Computed values

Y<sub>3</sub>AlO<sub>6</sub> (No. 36); DD-RSH-CAM with spin-orbit coupling; theoretical energy gap: 7.51 eV
MgB<sub>12</sub> (No. 225); r²SCAN+rVV10; theoretical density: 2.51 g/cm3; energy above the lowest-energy combination of other phases: 90 meV per atom; cohesive energy: 5.97 eV atom⁻¹ [experimental value: MgB12 (phase not stated): density = 2.46 g/cm³ (293 K)]
InGaSnO<sub>5</sub>(10-2) surface (No. 10); r2SCAN; valence band maximum below the vacuum level: 7.42 eV
CO (Pnma); r²SCAN+rVV10; modulus of elasticity in shear: 2 GPa; tensile modulus: 5 GPa
Zr<sub>8</sub>Ga<sub>4</sub>CN<sub>3</sub>(01-12) surface (No. 164); r2SCAN; workfunction: 3.73 eV
Sr<sub>2</sub>Cu<sub>2</sub>In (No. 166); r²SCAN+rVV10; modulus of elasticity in shear: 15 GPa; tensile modulus: 39 GPa
In<sub>31</sub>CrO<sub>32</sub> (No. 107); HSE06; theoretical energy gap: 1.74 eV
Rb<sub>4</sub>SiS<sub>4</sub> (No. 137), neutral Si-site vacancy; r²SCAN+rVV10; vacancy-induced change in total magnetic moment: 0.00 μ_B